Computed values

HISS gives oxygen interstitial close to the amorphous ZrO2/amorphous Al2O3 interface (depth 4.3 Å in amorphous ZrO2 measured from interface 1, bonds to 1 O and 2 Zr in the +2 charge state and to 3 Zr in the -2 state) (remark: one site in one model; includes a wider rearrangement of the stack; the defect moves or rebonds away from this site; its depth differs with its charge; the same calculation in HSE06 missed its lab check) an effective correlation energy U_eff at charge state +1 of 0.02 eV.

DFT (r2SCAN) gives a free-standing 1.05 nm thick (10-11) film of Re [P63/mmc] (10 atomic layers, both faces Re-terminated and cut 0.35 Å above the next layer, 300 K, current along [11-2-3]) (remark: not checked against measurements) a ballistic-limit G/W (chemical potential shift Δμ = -0.2 eV) of 11.8 G₀/nm, a ballistic-limit G/W (chemical potential shift Δμ = -0.1 eV) of 9.93 G₀/nm, a ballistic-limit G/W (chemical potential shift Δμ = +0.1 eV) of 8.82 G₀/nm and a ballistic-limit G/W (chemical potential shift Δμ = +0.2 eV) of 11.0 G₀/nm.

hybrid DFT (HSE06) predicts that polar orthorhombic (Pca21) Hf0.5Zr0.5O2 with Sc on 6.25% of the cation sites and P on 6.25% of the cation sites (stress-free, one quasi-random Hf14Zr14Sc2P2O64 cell, single domain, axis 1 the long one and 3 along the polarization as counted from fluorite) (remark: not checked against measurements; uncertain, as one strain is very soft; linear only in small strains) has a piezoelectric strain constant d31 of -2.3 pm/V, a piezoelectric strain constant d32 of -3.8 pm/V, a piezoelectric strain constant d15 of 29.5 pm/V and a piezoelectric strain constant d24 of 18.4 pm/V.

r2SCAN+rVV10//rev-vdW-DF2 predicts that the splitting of surface-bound SiH2Cl2 into adsorbed SiHCl2 and one hydrogen adatom on the silicon-terminated (10-12) face of NbSi2 precovered with 6.5 bromine atoms per square nanometer (supercell area of 1.53 nm²) (remark: the same calculation in rev-vdW-DF2 missed its lab check on clean surfaces' barriers; the surface itself rearranges; the layer rearranges into a higher form than its reference, and a lower one may exist; it binds differently on the clean surface) has a transition-state destabilization relative to the clean surface, both energies referenced to the gas (positive = less stable) of 1.85 eV.

HISS predicts that the Au(Ga) defect in CuAu-I ordered In0.5Ga0.5As [P-4m2, tetragonal] (total magnetic moment 0 μB for q = 0 and 1 μB for q = -1) (remark: the spin is unsure; such values missed their lab check) has a Franck–Condon relaxation energy in charge state 0 after a vertical transition from charge state -1 of 0.09 eV, a dimensionless Huang–Rhys coupling constant S for the defect relaxing in charge state 0 from its charge -1 geometry of 6.8, an effective vibrational energy ħΩ of the charge 0 state along the 0/-1 configuration coordinate of 12 meV, a Franck–Condon relaxation energy in charge state -1 after a vertical transition from charge state 0 of 0.10 eV, a dimensionless Huang–Rhys coupling constant S for the defect relaxing in charge state -1 from its charge 0 geometry of 7.1 and an effective vibrational energy ħΩ of the charge -1 state along the 0/-1 configuration coordinate of 12 meV.

HSE06 ΔSCF on r2SCAN geometries predicts that a Ga atom (neighbours O at 1.82, 1.83 and 1.88 Å; H at 1.67 Å; nearest metal Ga at 2.78 Å; 1.67 Å from the defect) at an O vacancy holding one H (charge -1; as H on metal; the missing O was bonded to 2 In and 2 Ga; nearest metals Ga at 1.7 Å, Ga at 1.9 Å, In at 2.9 Å, In at 3.4 Å and In at 3.4 Å) in amorphous multicomponent oxide with In, Ga and Zn cations in a mole ratio of 3:2:1 (remark: not checked against measurements; a learned potential made the glass; it may ionize in a larger cell; metals trap two of the electrons, and in HSE06 such forms are almost never as stable as charge +1; includes a lasting rearrangement of the glass; without the cell's charged background, about 0.2 eV higher per unit of positive charge) has a Ga 2p core-level shift (CLS) from the mean Ga binding energy in the pristine film of 0.64 eV.

HISS + one-dimensional multiphonon theory with HSE06 coupling gives a nearest-neighbor Si(Ga)–V(In) pair in InGaZnO4 (IGZO) [P2/m, monoclinic] (with an ordered cation distribution, In sublattice site surrounded by 6 O at 2.19 Å on average, net spin moment 2 μB when the charge is 0 and 1 μB when it is -1) (remark: one charge is never the lowest (negative U); the same atoms are lower as another defect; from an extrapolated curve; near or past the s-wave limit, so it only shows fast capture; such values missed their lab check badly, and real capture can be far faster) a direct MPE hole capture cross section at room temperature (initial charge -1) of 8.9e-14 cm².

r2SCAN on HSE06 geometries predicts that a nearest-neighbor B(Al)–V(Al) pair in w-aluminum nitride (charge -1, spin 1, about C1 symmetry, nucleus: Al with 4 N at 1.88 to 1.94 Å, 1.94 Å from the atom with the most spin) has a quadrupole coupling constant CQ(²⁷Al) of 4.75 MHz and a ∫(ρ↑ − ρ↓) dV over the atom's Voronoi cell of -0.003 electrons.